compound; space group; case; method; remark; result
Pd0.5Pt0.5Te2; P-3m1; random alloy; r2SCAN+rVV10; -; "E_mix 1.6 meV per atom; regular-solution coefficient of the mixing energy 0.020 eV per shared site; mass per unit volume 9.07 g/cc; (V − V_Vegard)/V_Vegard 0.2 %"
(100)-oriented Cd2Sn2Sb3As surface; C2; outermost layer 2 Sb, subsurface CdSn; r2SCAN+rVV10; -; workfunction 5.03 eV
CdP2; I4122; As_P center, in the growth that favours it most; r2SCAN with HSE06 band edges; -; defect formation energy with E_F halfway between the VBM and CBM 0.11 eV
AuCl; I41/amd; Au vacancy; r2SCAN+rVV10 with HSE06 band edges; further charges may be stable; "number of unpaired electrons in the 0 charge state 1; number of unpaired electrons in the -1 charge state 0.00"
BaLaCuO3; Cmcm; (100) surface, ending in BaLaCuO3 over BaLaCuO3, from the bulk band edges; r2SCAN; -; conduction band minimum below the vacuum level 0.86 eV
LaAs2P3; P21/m; O on P's site, site 2e at 0.28 0.25 0.93, in the growth that favours it most; r2SCAN with HSE06 band edges; -; ΔE_f(q = -1) with the Fermi energy at the VBM 1.62 eV
(103)-oriented TbAu2Si2 surface; I4/mmm; outermost layer Au, subsurface Si; r2SCAN; -; Δz of surface Au (positive away from the slab center) -0.33 angstrom
Bi12TiO20; I23; Ti vacancy; HSE06; further charges may be stable; "trap level E_t − E_v (+1/−4) 1.40 eV; trap depth E_c − E_t (+1/−4) 2.13 eV"
BiAl2Se4; P4/nnc; As_Se center, in the growth that favours it most; r2SCAN+rVV10 with HSE06 band edges; further charges may be stable; "ΔE_f(q = +1) with the Fermi energy at the VBM 0.69 eV; ΔE_f(q = 0) with the Fermi energy at the VBM 1.26 eV; ΔE_f(q = -1) with the Fermi energy at the VBM 2.19 eV"
CsErZnSe3; Cmcm; Zr on Er's site, in the growth that favours it most; r2SCAN+rVV10 with HSE06 band edges; -; "ΔE_f(q = +1) with the Fermi energy at the VBM -1.44 eV; ΔE_f(q = 0) with the Fermi energy at the VBM 0.55 eV; ΔE_f(q = -1) with the Fermi energy at the VBM 3.34 eV"
beta-Si3N4; P63/m; H_i-O_N; PBE0; "the host may rearrange around O_N–H_i(-4); some electrons of O_N–H_i(-4) may be the host's own; O_N–H_i(-4) may not be converged; the host may rearrange around O_N(-3); some electrons of O_N(-3) may be the host's own"; association energy (positive means attraction) for (O_N-H_i) (q = -4) formed from O_N (q = -3) + H_i (q = -1) -0.63 eV
KCaP3O9; P-6c2; K migration by the vacancy mechanism, charge: 1, path: the easiest that leads in all three directions; r2SCAN on a learned potential's paths; -; activation energy for migration in all three dimensions 1.16 eV